First-principles data

Crystal & Space group & System & Method & Remark & Result & measured \\
\hline
Cu2O3 & Fdd2 & (011) surface & r²SCAN+U+rVV10 & - & surface energy σ 1.11 J/m2 & - \\
Li$_2$Ca$_2$MgSn$_2$Te$_6$ & R3m & - & r²SCAN & - & bulk elastic modulus 40 GPa & - \\
NaSr2O(PO4) & I4/mcm & - & r²SCAN & - & net magnetic moment μ 0.00 μB per atom & - \\
LiCaMgSiN$_3$ & C2/m & - & HSEsol & - & net magnetic moment μ 0.00 μB per atom & - \\
Cu$_3$Ta$_7$O$_{19}$ & P6$_3$/m & - & HSE06 & - & atomic volume 11.7 Å^3/atom & - \\
HfNi & Pmma & - & r²SCAN, from the Fermi surface & - & average unscreened plasma frequency 4.30 eV & - \\
GaTaTe & P4/nmm & - & r²SCAN & - & shear modulus μ 36 GPa; E-modulus 86 GPa & - \\
Sc$_3$ThTiCN$_4$ & C2/m & - & r²SCAN & - & density 6.33 g/cm^3; atomisation energy per atom 6.64 eV atom⁻¹; D(E$_F$) 0.151 per eV per atom & - \\
Cu2ZnGeTe4 & I-4 & - & r²SCAN+rVV10 & - & atomic volume 26.8 Å^3/atom & - \\
Rb$_2$MgAlGe$_2$ & P-4m2 & - & PBEsol & - & shear modulus μ 13 GPa; E-modulus 30 GPa & - \\
CsK(SH)(SeH) & P21/m & - & r²SCAN+rVV10 & - & shear modulus μ 5 GPa; E-modulus 14 GPa & - \\
CsGdOs$_4$Si$_4$ & P4/mmm & - & r²SCAN & - & heat of formation -0.40 eV atom⁻¹ & - \\
Li$_2$HgBr$_4$ & Fd-3m & - & r²SCAN+rVV10 & - & heat of formation -1.20 eV atom⁻¹ & - \\
Hf3GeO8 & I-42m & (112) surface & r²SCAN & - & surface energy σ 1.52 J/m2 & - \\
Y$_2$Mn$_3$Te$_3$O$_{18}$ & R32 & - & r²SCAN+rVV10 & the magnetic order is undecided & maximum local moment m$_{max}$ 2.44 μ_B; μ_0M_s 0.11 T; energy gain of the FM state over the most stable alternative spin configuration -3 meV per magnetic atom & - \\
Li7TaO6 & R3 & - & HSE06 & - & computed E$_g$^dir 6.35 eV & - \\
Cu(NO3)2 & Pmn21 & - & r²SCAN+U & - & net magnetic moment μ 0.00 μB per atom & - \\
PrSmAl2O6 & R32 & (10-14) surface & r²SCAN & - & surface energy σ 1.55 J/m2 & - \\
KSc$_2$AsS$_2$(0001) surface & P-3m1 & - & r²SCAN+rVV10 & - & surface energy σ 0.75 J/m2 & - \\
Mg$_6$Cd$_2$Ti$_4$O$_7$ & P-3m1 & - & r²SCAN & - & net magnetic moment μ 0.00 μB per atom & - \\
Mg$_3$Ga$_2$SnO$_8$ & P2/m & - & HSE06 & - & atomic volume 11.1 Å^3/atom & - \\
Al2VTe4 & R-3m & - & r²SCAN+rVV10 & - & density 4.89 g/cm^3; energy above the lowest-energy combination of other phases 1 meV atom⁻¹; atomisation energy per atom 3.76 eV atom⁻¹ & - \\
KNa$_3$Ga$_4$Te$_8$ & Cc & - & r²SCAN+rVV10 & - & shear modulus μ 9 GPa; E-modulus 24 GPa & - \\
CdS & C2/m & - & r²SCAN+rVV10 & - & density 4.39 g/cm^3; energy above the lowest-energy combination of other phases 73 meV atom⁻¹; atomisation energy per atom 2.92 eV atom⁻¹ & CdS (phase not stated): cohesive energy = 2.86 eV per atom (four-coordinate structure); CdS (wurtzite, P63mc): density = 4.8261 g/cm³ (298 K, X-ray density) \\